DFT results

1. Nb6WRh (Pm-3, No. 200), neutral point defect V_{W}, 32-atom cell: DFT (PBEsol) density of states within about 0.4 eV of the Fermi energy 1.073 states/eV per atom
2. HgSe (P42/mnm), Li substituting for Hg, 1 in 16: DFT (LDA) (remark: doubtful: it includes the strain energy of another functional's geometry) ΔE_sub -0.95 eV
3. LaRuGe(100) surface (P4/nmm, No. 129), 12.9 Å film: hybrid DFT (HSE06) work function 3.14 eV
4. CsNaZnS2, slab cut parallel to the (001) plane, about 8 Å thick (on the ordered crystal's own axes): BLYP E_vac − E_CBM 1.59 eV